DFT results

## orthorhombic Mg2ZnAs2 (space group Ibca)
r2SCAN+rVV10 results
E_form: -0.57 eV/atom

## orthorhombic SrSn3Se4 (space group Cmmm)
r2SCAN+rVV10 results
E_form: -0.90 eV/atom